Simulation summary

O dangling bond (backed by one Hf) with added H near the interface of amorphous HfO2 on monolayer WS2, 2.0 Å into the amorphous HfO2 from interface 1 by r2SCAN+rVV10 (remark: one site in one model; a lower structure may be missing; not checked against measurements) → passivation energy relative to molecular H2, E_F at mid-gap of single-layer WS2, negative when exothermic -2.07 eV
Sn on Ga's site with added H near the interface of amorphous Al2O3 on β-Ga2O3(-201), 2.3 Å into the β-Ga2O3 from interface 1 by HSE (remark: one site in one model; its depth differs with its charge; not checked against measurements) → passivation reaction energy (negative if exothermic) exchanging atoms with H2 molecules (Fermi level at mid-gap of β-Ga2O3) -0.66 eV
V_O + H near the HfO2/GaN(0001) interface, 0.8 Å into the amorphous HfO2 from interface 1, the Ga face, (0001), of GaN against HfO2 by r²SCAN (remark: one site in one model; includes a wider rearrangement of the stack; a lower structure may be missing; not checked against measurements) → final-minus-initial energy of the passivation reaction, exchanging atoms with molecular H2, at E_F = E_v + E_g/2 of GaN -1.08 eV
V_GaH_2 complex near the Al2O3/GaN(0001) interface, 0.8 Å into the GaN from interface 1, the Ga face, (0001), of GaN against Al2O3 by r²SCAN (remark: one site in one model; not checked against measurements) → final-minus-initial energy of the passivation reaction, exchanging atoms with molecular H2, at E_F = E_v + E_g/2 of GaN -4.93 eV
O vacancy with added 2 H near the interface of SiO2 on the polar faces of 4H-SiC (model 3), 0.8 Å into the amorphous SiO2 from interface 1, the Si face, (0001), of 4H-SiC against SiO2 by HSE (remark: one site in one model; not checked against measurements) → ΔE_pass (molecular H2 reference, E_F at 4H-SiC midgap, negative if exothermic) -0.38 eV
near-interface Mg_Ga plus H in an a-HfO2/a-InGaZnO4 stack, 3.1 Å into the amorphous InGaZnO4 from interface 1 by r²SCAN (remark: one site in one model; includes a wider rearrangement of the stack; not checked against measurements) → energy of reaction for passivation, atoms referenced to H2 molecules, Fermi energy at midgap of a-InGaZnO4 (negative = exothermic) -2.18 eV
Si dangling bond (backed by three Si) with added H near the interface of HfO2/SiO2 on Si(001), 0.6 Å into the Si from interface 1, the upper (001) face of Si against SiO2 by r²SCAN (remark: one site in one model; a lower structure may be missing; the same calculation in HSE06 missed its lab check) → energy of the passivation reaction with respect to free H2 molecules, for a Fermi level at the center of the Si bandgap (negative values exothermic) -1.12 eV
C on O's site with added H near the interface of amorphous Al2O3 on amorphous In3GaZn2O8, 5.3 Å into the amorphous In3GaZn2O8 from interface 1 by HSE (remark: one site in one model; includes a wider rearrangement of the stack; an unsure charge correction; the passivant doesn't stay bonded at the defect; its depth differs with its charge; not checked against measurements) → energy of reaction for passivation, atoms referenced to H2 molecules, Fermi energy at midgap of a-In3GaZn2O8 (negative = exothermic) -1.86 eV
N on Si's site with added H near the interface of pseudomorphic Si0.75Ge0.25 on Si(001), 7.2 Å into the Si from interface 1 by HSE (remark: one site in one model; not checked against measurements) → final-minus-initial energy of the passivation reaction, exchanging atoms with molecular H2, at E_F = E_v + E_g/2 of Si0.75Ge0.25 -0.65 eV
dangling bond on a Si atom bonded to three N, with H added, near the interface of Si3N4 on GaN(1-100), 4.5 Å into the amorphous Si3N4 from interface 1 by HSE (remark: one site in one model; a lower structure may be missing; not checked against measurements) → final-minus-initial energy of the passivation reaction, exchanging atoms with molecular H2, at E_F = E_v + E_g/2 of GaN 0.07 eV